Computed values

Calculations on ZrTiPd (space group No. 129) (-1.6% (001) biaxial strain) with PBEsol yield a mean density of states in a window of roughly ±0.2 eV centred on EF of 0.945 states/eV per atom, a strain-induced change in total energy of 2.701 meV atom⁻¹ and a mean biaxial stress (tension positive) of -0.671 GPa.

With PBEsol, we obtain for CdHg2Zn2Se5 (space group No. 119) a G_Hill of 18.59 GPa, a Young's modulus (Voigt–Reuss–Hill average) of 50.25 GPa, a C11 of 85.54 GPa, a C12 of 33.07 GPa, a C13 of 49.35 GPa and a C33 of 72.86 GPa.

Calculations on CdPtAl5 (space group No. 123) with HISS yield a calculated electronic band gap of 0.00 eV.

With PBEsol, we obtain for Ca4As2BrI (space group No. 166) (strained +1.5% in shear between [11-20] and [1-100]) (remark: without LO-TO splitting) a highest phonon wavenumber at q = 0 (without LO–TO splitting) of 235 1/cm.

With r2SCAN, we obtain for In4AlAs3Sb2 (space group Cm) an atomic volume of 29.7 Å³ per atom.

Calculations on MoIrZn (space group No. 99) with r2SCAN+SOC yield a mean density of states in a window of roughly ±0.2 eV centred on EF of 0.383 states/eV per atom.

With MS-B86bl, we obtain for Zr2TiAg (space group P42/mmc) a mean density of states in a window of roughly ±0.2 eV centred on EF of 1.266 states/eV per atom.

Calculations on Mg2Sc2MoWO8 (space group No. 12) (under uniaxial strain of -1.5% in the [010] direction) with r2SCAN (remark: not the ground state) yield an atomic volume of 11.6 Å³ per atom.

With PBEsol+DMFT, we obtain for Co2GeS4 (space group I-42m) a largest screened d-shell local moment in the paramagnetic phase of 2.735 Bohr magnetons and a largest instantaneous d-shell magnetic moment of 2.794 Bohr magnetons.

Calculations on WTaNb2C2 (space group No. 156) with r2SCAN yield a mean density of states in a window of roughly ±0.2 eV centred on EF of 0.336 states/eV per atom, a free-carrier plasma energy averaged over all directions of 4.475 eV, an in-plane Drude plasma frequency of 4.341 eV, a Drude plasma frequency for light polarized along c of 4.733 eV, a direction-averaged ρλ of 14.59 10⁻¹⁶ Ω m² and a basal-plane ρλ of 15.10 10⁻¹⁶ Ω m².

With PBEsol, we obtain for V3Mn6Al2Ga (space group No. 71) (remark: doubtful) a bulk modulus B0 of 210 GPa.

With SCAN+rVV10, we obtain for K2YO6Cl (space group No. 225) an enthalpy of formation of -1.34 eV atom⁻¹.

Calculations on Na2SnSTe2 (space group No. 156) (at the lattice parameters of Ag2SnSTe2) with HSE06 yield a calculated electronic band gap of 0.00 eV.

With PBEsol, we obtain for Al3B2As5 (space group No. 160) an atomic volume of 19.0 Å³ per atom.

Calculations on Sr3PbS (space group No. 221) with PBEsol yield an atomic volume of 35.3 Å³ per atom.

With r2SCAN, we obtain for Y3PdAl3Ge2 (space group No. 189) a mass density of 5.580 g/cm^3, an average nearest-neighbour interatomic distance of 2.759 Å, a length of lattice vector a of 6.957 Å, a length of lattice vector c of 4.256 Å and an average distance from the Y site to its 15 nearest neighbors of 3.265 Å.